At the PBEsol with Hubbard-I f levels level, Tm2Ni2Cd3 (Cmmm) shows a calculated gap in the Hubbard-I limit, where it is zero or a 4f level sets it of 0.00 eV.